DFT results

Q: What does HSE06@PBE give for HfGeSi2O8 (Pmmm) (uniaxially strained by +3.6% along [100], zero transverse strain)?
A: The calculated minimum vertical band gap is 3.223 eV.

Task: estimate the HSE06@PBE result for Pb3STe2 (I4/mmm) (uniaxially strained by -1.2% along [001]).
Answer: calculated minimum vertical band gap 0.452 eV

Task: estimate the PBE0 result for Zr2HfPb3O9 (Cmmm) (at the lattice parameters of Pb3HfTi2O9).
Answer: calculated minimum vertical band gap 4.184 eV

Task: estimate the HSE06@PBE result for ZrHfGeSiO8 (I-4).
Answer: calculated minimum vertical band gap 6.285 eV

Q: What does DFT-LDA give for BiSbO4 (Cmmm) (uniaxially strained by +0.8% along [001])?
A: The calculated minimum vertical band gap is 1.730 eV.

Q: What does DFT (PBEsol) give for Li2GeMoO6 (R-3) (+3% shear strain between [11-20] and [1-100])?
A: The calculated minimum vertical band gap is 2.539 eV.

Q: What does HSE06 hybrid DFT give for GeSi2O6 (C222) (biaxial ε∥ = -1.5%, (001) plane)?
A: The calculated minimum vertical band gap is 6.582 eV.

Q: What does GW (G0W0 from PBE) give for Hf2ZnMgO6 (R3)?
A: The calculated minimum vertical band gap is 6.449 eV.

Task: estimate the LAK result for a 2D form of LiBr (+3.2% in-plane biaxial strain).
Answer: calculated minimum vertical band gap 5.972 eV

Q: What does WC give for rhombohedral perovskite GaLaO3 (biaxially strained by +2.4% in the (0001) plane, cell otherwise fixed)?
A: The calculated minimum vertical band gap is 2.776 eV.
When unstrained GaLaO3 (orthorhombic perovskite, Pnma) is measured, the band gap is 4.4 eV.

Task: estimate the DFT (PBE) result for HfGeO4 (Cmmm) (+0.75% uniaxial strain along [010]).
Answer: calculated minimum vertical band gap 1.502 eV

Q: What does HSE06 hybrid DFT give for CuAl5Se8 (F-43m)?
A: The calculated minimum vertical band gap is 1.677 eV.

Q: What does HSE06@PBE give for La2SSe2 (P-6m2) (biaxial ε∥ = -1.5%, (10-10) plane)?
A: The calculated minimum vertical band gap is 2.598 eV.

Q: What does PBEsol0 give for Ga3SbAs2 (I-4m2)?
A: The calculated minimum vertical band gap is 1.399 eV.

Task: estimate the HSE06 hybrid DFT result for Al2InF9 (P4/mmm) (P = 6 GPa).
Answer: calculated minimum vertical band gap 8.242 eV

Q: What does rev-vdW-DF2 give for Mo3WTe8 (Pmm2) (uniaxially strained by +1% along [100], zero transverse strain)?
A: The calculated minimum vertical band gap is 0.839 eV.

Task: estimate the r2SCAN meta-GGA result for Sc2ZnO4 (R3m).
Answer: calculated minimum vertical band gap 3.571 eV

Q: What does rev-vdW-DF2 give for Sn5MgO6 (P4mm) (at the lattice parameters of CdSn5O6)?
A: The calculated minimum vertical band gap is 1.533 eV.

Q: What does DFT-LDA give for W4S3Se5 (Cm) (biaxial ε∥ = -0.75%, (100) plane)?
A: The calculated minimum vertical band gap is 1.286 eV.

Q: What does PBE0 give for TiSiC2 (P3m1) (+2% biaxial strain in the (0001) plane, other dimensions held)?
A: The calculated minimum vertical band gap is 2.397 eV.

Q: What does LDA (VWN) give for GaSe (C2/m)?
A: The calculated minimum vertical band gap is 1.284 eV.
Experimentally, GaSe (phase not stated) has a smallest direct gap of 2.0 eV (single crystal, 298 K, E0 reflection peak at zone centre, same for both polarizations).

Task: estimate the rSCAN result for WHfO5 (I4mm).
Answer: calculated minimum vertical band gap 1.962 eV

Task: estimate the vdW-DF-cx result for SnSi4Ge5 (Imm2).
Answer: calculated minimum vertical band gap 0.380 eV

Task: estimate the DFT (PBE) result for BiYBa2O6 (Fm-3m) (at the lattice parameters of Ba2YNbO6).
Answer: calculated minimum vertical band gap 2.623 eV